- Eu1 Hg1 O2 (space group P6322, no. 182): PBE+U maximum local spin moment 6.710 Bohr magnetons
- P2 Pb1 Si1 (space group P3m1, no. 156), -0.8% isotropic strain within the (0001) plane: PBE+D3 V/N 25.8 Å^3/atom
- Co1 O2 Pt1 (space group R-3m, no. 166): PBEsol (remark: doubtful: two programs disagree under PBEsol) average Fermi velocity 5.745 10⁵ m/s
- beta-Si3N4 (space group P63/m): mBJ direction-averaged hole mass m_h (harmonic mean) 1.232 m₀
- Mg4ZrSnO8 (space group F-43m): PBEsol (remark: doubtful) direction-averaged hole mass m_h (harmonic mean) 1.046 m₀
- Hf1 Mo2 Si2 Zr1 (space group Pmc21, no. 26), -0.8% isotropic strain within the (001) plane: MS2 computed energy gap 0.00 eV
- Ga1 In1 S6 Sc2 (space group P-3m1, no. 164): SevenNet-l3i5 (machine-learned potential) lowest zone-center optical phonon frequency (negative if imaginary) -83.22 cm^-1
- SnSi2O6 (space group C2): PBE direction-averaged hole mass m_h (harmonic mean) 2.865 m₀